{"compound": "monoclinic WTaAl₆", "space_group": "C2/m", "method": "PET-OMAD-S (machine-learned potential)", "arithmetic mean of the Voigt and Reuss shear moduli [GPa]": 74.06, "E_VRH [GPa]": 188.2, "Hill-averaged Poisson ratio": 0.270, "longitudinal wave speed cL in a polycrystal [km s⁻¹]": 5.715, "S-wave velocity of the polycrystalline material [km s⁻¹]": 3.206, "Debye temperature from elastic constants [K]": 429.1}
{"compound": "rhombohedral ScYO₂", "space_group": "R3̄m", "method": "PBEsol+U+SOC", "calculated Eg [eV]": 0.00}
{"compound": "cubic Nb₃CuN", "space_group": "Pm3̄m", "method": "MACE-MPA-0 (machine-learned potential)", "remark": "without LO-TO splitting", "highest Γ-point phonon frequency [cm^-1]": 606}
{"compound": "B5N4Sb", "space_group": "I-4", "method": "GFN1-xTB (tight binding)", "lowest zone-center optical phonon frequency (negative if imaginary) [cm^-1]": 287.0}